{"formula": "bare Cu(111) surface", "case": "reaction RuO4 → RuO4* (between the inhibitors) at a full inhibitor layer of aniline (bound by aniline → C6H6N* + ½ H2; 5.4 per nm²), less one molecule per cell,, A = 1.48 nm², P = 10 Pa", "xc": "transition-state theory on rev-vdW-DF2//r²SCAN+rVV10", "remark": "not checked against measurements; from a constrained structure, not a true saddle; the top may be a constrained point on the way into the layer; with estimated vibrations", "log10(k_−1/s⁻¹) for the reverse step at 250 °C": -14.8, "log10 of the reaction probability per surface collision at 250 °C": -10.2}
{"formula": "single Rh adatom at an Mn-substituted A-type step of Rh(111), with every second edge atom replaced by Mn", "xc": "transition-state theory on RPBE with PBEsol's prefactor", "remark": "the same calculation in r2SCAN+rVV10 missed its lab check on barriers; the adatom is metastable, as it's lower once it enters or rearranges the surface; the added element's arrangement is assumed; only a scale, as the barrier is under 3 kT", "terrace diffusion hop rate per path at 400 °C [s⁻¹]": 1.4e+11}
{"formula": "anatase TiO2:Sr,Ta (1 Sr and 2 Ta at Ti sites, 16-formula-unit cell)", "case": "energetically preferred among sampled configurations, mechanically free, C2 structure", "xc": "DFT-PBEsol", "remark": "not checked against measurements", "wavenumber of the lowest-lying optic mode at the Brillouin-zone centre (48-atom cell, no LO–TO splitting) [1/cm]": 50, "maximum zone-center optical frequency ω_max for the 48-atom cell excluding LO-TO splitting [1/cm]": 934}
{"formula": "amorphous Al2O3 with 7.2 OH per nm²", "case": "reaction C4H10O3P* + H* → BuPO3H2 at a full inhibitor layer of butylphosphonic acid (bound by BuPO3H2 + OH* → PC4H10O3* + H2O; 5.4 per nm²), 1.11 nm² cell", "xc": "r²SCAN+rVV10", "remark": "one patch of a glass that a learned potential made; the slab has a lower form", "lower limit of the transition-state imaginary frequency [1/cm]": 1123, "zero-point energy (ZPE) correction to the activation barrier [eV]": -0.06}
{"formula": "one Ir atom on a free-standing graphene membrane with an O-substituted one-ring nanopore (6 C atoms missing, 6 rim atoms replaced by O)", "xc": "rev-vdW-DF2 on r²SCAN+rVV10 geometries", "remark": "not checked against measurements; assumes that the spin changes freely; a lower state that displaces an atom of the sheet isn't counted", "penetration barrier through the sheet from the most stable site [eV]": 2.19}
{"formula": "bond scission of adsorbed CH2CHCHCHO that gives CH2CHCHCO* and H* on iridium (211)", "xc": "r²SCAN+rVV10//rev-vdW-DF2", "remark": "the same calculation in rev-vdW-DF2 missed its lab check", "activation energy (Ea) relative to the adsorbed reactant state [eV]": 0.87}
{"formula": "2H-MoTe2", "sg": "P63/mmc", "case": "As on Mo's site", "xc": "G0W0 from r²SCAN + r²SCAN+rVV10 relaxation energies", "remark": "not converged with the cell's size; not checked against measurements", "acceptor ionization energy (0/-) [eV]": 0.56}
{"formula": "Hf(NEt2)4 adsorbed on Si(100)-(2×1), with one Cl on each dimer atom", "case": "molecular adsorbate, areal density 0.42 nm⁻²", "xc": "r²SCAN+rVV10", "remark": "not checked against measurements; the gap nearly closes, so it's sensitive to the cell and method", "energy of adsorption, negative when adsorption is favorable [eV]": -0.72}
{"formula": "amorphous InGaZnO4", "case": "Zn atom (bonded to 4 O; 3.40 Å from the defect) at an O vacancy holding two H (charge +2; as one H on metal and a hydroxyl; the missing O was bonded to 2 Ga and 1 Zn; nearest metals Ga at 1.8 Å, Ga at 1.9 Å, Zn at 2.5 Å, Zn at 3.9 Å and Ga at 3.9 Å)", "xc": "LAK on r²SCAN geometries", "remark": "such values missed their lab check; a learned potential made the glass", "⁶⁷Zn C_Q [MHz]": 23.2}
{"formula": "4H-SiC", "sg": "P6_3mc, No. 186", "case": "pair made of a C interstitial and N at an interstitial site, 4H polytype, charge 0, spin 1/2, about C1 symmetry, nucleus: Si with 4 C at 1.85 to 1.91 Å, 2.44 Å from the atom with the most spin, mean of 2 alike", "xc": "hybrid DFT (HSE06)", "remark": "this charge is never the stable one; the isotropic part lacks core polarization", "weakest principal silicon-29 hyperfine coupling [MHz]": -40.3, "²⁹Si A-tensor principal component of second-largest magnitude [MHz]": -41.6, "²⁹Si A-tensor eigenvalue of greatest magnitude [MHz]": -52.2}
{"formula": "bare Ru(0001) against SiOCH (modelled by methylated amorphous SiO2 with 2.8 Si-CH3 and 1.4 OH per nm²)", "case": "initial uptake of tricarbonyl(trimethylenemethane)ruthenium after the inhibitor acetylacetone (enol) (100 Pa; a layer with a one-molecule gap in each cell wherever it stays), P_prec = 10 Pa", "xc": "transition-state theory on optB88-vdW//r²SCAN+rVV10 (no better than guessing on published processes)", "remark": "r2SCAN+rVV10 missed its lab check on sticking probabilities; first steps on ideal surfaces, not a film's selectivity; one patch of a glass that a learned potential made; the limits are for a further step that takes 1 s or no time; the slab may have a lower form; this approach missed its lab check on selectivity; uptake on Ru(0001) is rough; uptake on SiOCH may be too low", "lower limit of log10 of the uptake-rate ratio Ru(0001)/SiOCH at 250 °C": 7.0, "lower limit of log10 of the uptake-rate ratio Ru(0001)/SiOCH at 350 °C": 5.9, "upper estimate of log10 of the uptake rate on Ru(0001) relative to SiOCH at 250 °C": 8.6, "upper estimate of log10 of the uptake rate on Ru(0001) relative to SiOCH at 350 °C": 9.5}
{"formula": "3C-GaP", "case": "pair made of a N dopant on a P site and a P monovacancy, most stable configuration of each charge state", "xc": "hybrid DFT (HSE06)", "remark": "not checked against measurements", "V_rel (q = -1, EF = VBM) [Å³]": -41.2, "trace of the relaxation volume tensor for q = -1, EF at the CBM [Å³]": -38.0, "(dE_f/dε_∥)_min over orientations, (001) biaxial strain, tension positive, q = -1, EF = E_VBM [meV/%]": 151, "(dE_f/dε_∥)_max over orientations, (001) biaxial strain, tension positive, q = -1, EF = E_VBM [meV/%]": 452, "minimum ∂E_form/∂ε over orientations, uniaxial tension along [110] with lateral relaxation, charge state -1, Fermi level at Ev [meV/%]": 62, "max. dE_f/dε over orientations (uniaxial stress ∥ [110], tensile ε > 0, q = -1, EF = E_VBM) [meV/%]": 221}
{"formula": "carbon-bridged OSG (SiCOH) with bridging CH2:O = 1:3 (model Si32C16O48H32)", "case": "one triplet O2 molecule, lowest-energy interstitial site of one cell, centre 3.05 Å from the nearest pristine host atom, shortest contact with the host O···H 2.65 Å", "xc": "rev-vdW-DF2 on r²SCAN+rVV10 geometries", "remark": "not checked against measurements; the glass is a bond-switching model; the search can miss sites where the gas takes an electron or reacts", "gas insertion energy E_ins (w.r.t. the free gas, negative for binding) [eV]": -0.25}
{"formula": "the gas-phase reaction AlBrCl2 → AlCl2 + Br", "xc": "r²SCAN+rVV10//PBE0-D3(BJ)", "remark": "not checked against measurements", "ΔH_298K of reaction [kJ mol⁻¹]": 406.7}
{"formula": "bare α-quartz SiO2(0001), closed by siloxane bridges", "case": "reaction Hf(NEtMe)4 → Hf(NEtMe)3* + NEtMe* (dissociative adsorption), surface cell area 1.44 nm²", "xc": "ωB97M-V//r²SCAN+rVV10", "remark": "not checked against measurements", "reactant adsorption energy (negative if bound) [eV]": -0.88, "best-site reaction energy, separated reactants to product (best of the sites found) [eV]": 2.02}
{"formula": "reaction NiCp(NO)* → Ni(Cp)* + NO* on Al/Ni-terminated NiAl(110)", "xc": "RPBE//rev-vdW-DF2", "activation energy (Ea) relative to the adsorbed reactant state [eV]": 0.66, "transition-state energy relative to the gas-phase reactant [eV]": 0.08}
{"formula": "the reaction Ru(Me-amd)2(CO)2* → Ru(CH3NC(CH3)NCH2)(Me-amd)(CO)2* + H* on Ru(0001) precovered with 5.0 O per nm²", "case": "1.59 nm² cell, Me-amd: N,N'-dimethylacetamidinate", "xc": "RPBE//rev-vdW-DF2", "transition-state energy relative to the gas-phase reactant [eV]": 1.34, "transition-state energy relative to that on the clean surface, both referenced to the gas phase [eV]": 0.86}
{"formula": "one extra H2O molecule (intact or dissociated into two OH groups) in amorphous In-Ga-Zn-O (In:Ga:Zn = 3:1:1)", "case": "at a site beside a void where it rests at charge 0 as two hydroxyls, with O bonded to Zn at 2.04 Å, Zn at 2.08 Å, Zn at 2.12 Å, and O bonded to Ga at 2.10 Å, In at 2.12 Å, Zn at 2.12 Å", "xc": "HSE06 (relaxed in HSE06)", "remark": "a learned potential made the glass; not checked against measurements, and a related check on crystals missed; one site in one model", "total energy of the two-hydroxyl configuration minus that of the molecular configuration [eV]": -0.49}
{"formula": "pseudomorphic Zn on clean TaC(100)", "xc": "r²SCAN+rVV10", "remark": "this method missed its lab check on wetting", "incremental formation energy per atom of layer 1 vs. unstrained bulk metal (negative values indicate wetting) [eV]": 0.48, "differential formation energy per atom of monolayer 2 (reference: unstrained bulk metal) [eV]": -0.16, "differential formation energy per atom of monolayer 3 (reference: unstrained bulk metal) [eV]": 0.10, "γ(1 ML/substrate) − γ(bare substrate), with μ_metal = E_bulk [J/m²]": 0.78, "Eb per atom at 1 ML vs. free atoms (positive = bound) [eV]": 1.21}
{"formula": "reaction IrH(PF3)4(g) + 2 SiH3Cl(g) → IrSi(s) + 4 PF3(g) + SiCl2(g) + 7/2 H2(g)", "xc": "ωB97M-V with measured sublimation enthalpies and rev-vdW-DF2's formation energy of the solid", "remark": "this method missed its lab check", "ΔrH(298 K) [eV]": 2.27}
{"formula": "Ni5Al3 intermetallic", "sg": "Cmmm, No. 65", "case": "Al interstitial, cell chosen so that a < b", "xc": "r²SCAN + transition-state theory with r²SCAN vibrations", "remark": "this method missed its lab check on diffusion in compounds; its lowest form is Al on Ni's site plus Ni interstitial; a lower path may exist", "log10 Dd ∥ b (defect diffusivity in cm²/s, T = 300 °C)": -14.9}
{"formula": "amorphous Si3N4 bearing 4.3 fluorine atoms and 4.3 NH groups per square nanometer", "case": "reaction SiMe3(NMe2) → SiMe3* + NMe2* (opening one of the surface's Si-N bonds; SiMe3(NMe2) = (dimethylamino)trimethylsilane), 1.16 nm² surface unit cell", "xc": "HSE06-D3(BJ)//r²SCAN+rVV10", "remark": "r2SCAN+rVV10 missed its lab check on barriers; its edge-sharing tetrahedra may be unusually reactive; one patch of a glass that a learned potential made; the saddle covers only part of the step; the slab has a lower form", "transition-state energy relative to the adsorbed state [eV]": 1.00, "energy of the transition state with respect to the separated reactants [eV]": 0.15}
{"formula": "amorphous oxide of Ga and Zn in the atomic ratio 2:1", "case": "Ga atom (bonded to 5 O; to 4 O without the defect; 2.48 Å from the defect) at interstitial H (charge +1; as a hydroxyl; nearest metals Ga at 2.4 Å, Ga at 2.5 Å, Zn at 2.8 Å, Zn at 2.9 Å and Zn at 3.3 Å)", "xc": "LAK on r²SCAN geometries", "remark": "such values missed their lab check; a learned potential made the glass; includes a lasting rearrangement of the glass", "quadrupole interaction constant C_Q of the ⁷¹Ga nucleus [MHz]": -23.8}
{"formula": "the reaction MoHO2Br* + H* → MoO2Br* + H2* on Mo(110)", "xc": "harmonic transition-state theory on optB88-vdW//rev-vdW-DF2", "remark": "the same calculation in rev-vdW-DF2 missed its lab check on barriers", "log10 of the forward rate constant in site⁻¹ s⁻¹ at 200 °C and unit coverages": 1.4, "log10 of the forward rate constant in site⁻¹ s⁻¹ at 300 °C and unit coverages": 3.6, "log10 of the forward rate constant in site⁻¹ s⁻¹ at 400 °C and unit coverages": 5.2, "300 °C reverse rate constant per site at unit coverages, log10(k/s⁻¹)": 9.7}